First-principles data

SrCeO3 (hexagonal, 4H polytype) (stress-free) was studied in PBEsol (remark: not checked against measurements; the 4H hexagonal cell is probably only metastable; the 4H hexagonal cell's phonons weren't tested), where its total energy with respect to the perovskite phase equals 482.4 meV per formula unit.
Within HSE06 on r2SCAN+rVV10 geometries, AgTaO3 in the ilmenite (FeTiO3-type) structure (stress-free) (remark: not checked against measurements; the ilmenite-type cell's phonons weren't tested) is found to have a total energy with respect to the perovskite phase of 4.4 meV per formula unit.
Within HSE06 on r2SCAN+rVV10 geometries, BaZrO3 adopting a defect-pyrochlore lattice (stress-free) (remark: not checked against measurements; the defect-pyrochlore cell's phonons weren't tested) is found to have a total energy with respect to the perovskite phase of 1423.4 meV per formula unit.
Within PBEsol, 4H hexagonal BaCeO3 (stress-free) (remark: not checked against measurements; the 4H hexagonal cell's phonons weren't tested) is found to have a total energy with respect to the perovskite phase of 570.0 meV per formula unit.
Within PBEsol, ilmenite-type CaGeO3 (stress-free) (remark: not checked against measurements; the ilmenite-type cell's phonons weren't tested) is found to have a total energy with respect to the perovskite phase of 27.2 meV per formula unit.
NdInO3 (hexagonal, 4H polytype) (stress-free) was studied in LDA (remark: not checked against measurements; the 4H hexagonal cell is probably only metastable; the 4H hexagonal cell's phonons weren't tested), where its total energy with respect to the perovskite phase equals 586.9 meV per formula unit.
defect-pyrochlore PbHfO3 (stress-free) was studied in r2SCAN+rVV10 (remark: not checked against measurements; the defect-pyrochlore cell's phonons weren't tested), where its total energy with respect to the perovskite phase equals 661.9 meV per formula unit.
Within LDA, LaLuO3 (hexagonal, 4H polytype) (stress-free) (remark: not checked against measurements; the 4H hexagonal cell is probably only metastable; the 4H hexagonal cell's phonons weren't tested) is found to have a total energy with respect to the perovskite phase of 667.7 meV per formula unit.
Within r2SCAN+rVV10, KTaO3 (hexagonal, 4H polytype) (stress-free) (remark: not checked against measurements; the 4H hexagonal cell's phonons weren't tested) is found to have a total energy with respect to the perovskite phase of 671.9 meV per formula unit.
SmAlO3 (hexagonal, 4H polytype) (stress-free) was studied in HSE06 on r2SCAN+rVV10 geometries (remark: not checked against measurements; the 4H hexagonal cell's phonons weren't tested), where its total energy with respect to the perovskite phase equals 494.6 meV per formula unit.
BaSnO3 in the ilmenite (FeTiO3-type) structure (stress-free) was studied in r2SCAN+rVV10 (remark: not checked against measurements; the ilmenite-type cell's phonons weren't tested), where its total energy with respect to the perovskite phase equals 663.8 meV per formula unit.
LaErO3 in the ilmenite (FeTiO3-type) structure (stress-free) was studied in PBEsol (remark: not checked against measurements; the ilmenite-type cell's phonons weren't tested), where its total energy with respect to the perovskite phase equals 247.8 meV per formula unit.
CaSnO3 (hexagonal, 4H polytype) (stress-free) was studied in LDA (remark: not checked against measurements; the 4H hexagonal cell's phonons weren't tested), where its total energy with respect to the perovskite phase equals 474.4 meV per formula unit.
Within PBEsol, defect-pyrochlore SrSnO3 (stress-free) (remark: not checked against measurements; the defect-pyrochlore cell's phonons weren't tested) is found to have a total energy with respect to the perovskite phase of 1250.7 meV per formula unit.
Within PBEsol, PrScO3 in the ilmenite (FeTiO3-type) structure (stress-free) (remark: not checked against measurements; the ilmenite-type cell's phonons weren't tested) is found to have a total energy with respect to the perovskite phase of 636.0 meV per formula unit.
LaAlO3 (hexagonal, 4H polytype) (stress-free) was studied in PBEsol (remark: not checked against measurements; the 4H hexagonal cell's phonons weren't tested), where its total energy with respect to the perovskite phase equals 405.3 meV per formula unit.
Within HSE06 on r2SCAN+rVV10 geometries, RbTaO3 in the ilmenite (FeTiO3-type) structure (stress-free) (remark: not checked against measurements; the ilmenite-type cell's phonons weren't tested) is found to have a total energy with respect to the perovskite phase of -286.1 meV per formula unit.
Within HSE06 on r2SCAN+rVV10 geometries, ilmenite-type SmScO3 (stress-free) (remark: not checked against measurements; the ilmenite-type cell's phonons weren't tested) is found to have a total energy with respect to the perovskite phase of 400.2 meV per formula unit.